DFT results

compound	space group	functional	remark	result
TcNi2	Immm	DFT (r2SCAN)	-	modulus of rigidity 116 GPa; Young's modulus 305 GPa
CaCu4In	F-43m	r2SCAN, for the best-conducting or the mean polarisation	above a zero of ε1 at 1.14 eV that is too damped to count	lowest plasmon resonance energy (max-conductivity or avg. polarization) 9.77 eV